According to DFT (r2SCAN), zirconium copper germanide (ZrCuGe2) (P4/nmm, #129) has a nearest neighbours (Cu–Ge) of 2.46 Å, a nearest neighbours (Ge–Ge) of 2.68 Å and a nearest neighbours (Zr–Ge) of 2.81 Å.
According to DFT (r2SCAN), CaScMg4 (F-43m) has a nearest neighbours (Mg–Mg) of 2.99 Å, a nearest neighbours (Sc–Mg) of 3.52 Å and a nearest neighbours (Ca–Mg) of 3.53 Å.
According to DFT (r2SCAN), NaBa3Gd3Si6O20 (Ama2, #40) has a nearest neighbours (Si–O) of 1.58 Å, a nearest neighbours (Gd–O) of 2.27 Å, a nearest neighbours (Na–O) of 2.37 Å and a nearest neighbours (Ba–O) of 2.62 Å.
At the r²SCAN+rVV10 level, thallium praseodymium thulium telluride (Tl3Pr2TmTe6) (C2/m, #12) shows a nearest neighbours (Tm–Te) of 3.06 Å, a nearest neighbours (Pr–Te) of 3.19 Å and a nearest neighbours (Tl–Te) of 3.41 Å.
At the DFT (r2SCAN) level, the Sc-Pd-Ga compound Sc2PdGa (P4/mmm, #123) shows a nearest neighbours (Sc–Pd) of 2.85 Å and a nearest neighbours (Sc–Ga) of 2.90 Å.
At the r²SCAN+rVV10 level, C14H8N2 (P2_1/c, #14) shows a nearest neighbours (C–H) of 1.08 Å, a nearest neighbours (C–N) of 1.33 Å and a nearest neighbours (C–C) of 1.36 Å.
According to r²SCAN+rVV10, K2BaCeSe4 (P2/m) has a nearest neighbours (Ce–Se) of 2.83 Å, a nearest neighbours (Ba–Se) of 3.20 Å and a nearest neighbours (K–Se) of 3.23 Å.
According to DFT (r2SCAN), the Nb-Mo-Zn compound Nb5Mo4Zn (P4/mmm, #123) has a nearest neighbours (Nb–Mo) of 2.75 Å and a nearest neighbours (Nb–Zn) of 2.76 Å.
At the DFT (r2SCAN) level, the Zr-Ni-Zn compound ZrNi4Zn (F-43m, #216) shows a nearest neighbours (Ni–Ni) of 2.36 Å, a nearest neighbours (Ni–Zn) of 2.78 Å and a nearest neighbours (Zr–Ni) of 2.78 Å.
At the DFT (r2SCAN) level, KNO (C2/m) shows a nearest neighbours (N–N) of 1.27 Å, a nearest neighbours (N–O) of 1.35 Å and a nearest neighbours (K–O) of 2.62 Å.
At the r²SCAN+rVV10 level, C10H8AgCuN5O8 (P-1, #2) shows a nearest neighbours (O–H) of 0.98 Å, a nearest neighbours (C–H) of 1.08 Å, a nearest neighbours (C–O) of 1.23 Å, a nearest neighbours (O–N) of 1.25 Å, a nearest neighbours (C–N) of 1.33 Å and a nearest neighbours (Cu–O) of 1.94 Å.
According to DFT (r2SCAN), Y2Zn7In (P-4m2) has a nearest neighbours (Zn–Zn) of 2.37 Å, a nearest neighbours (Zn–In) of 2.63 Å and a nearest neighbours (Y–Zn) of 3.18 Å.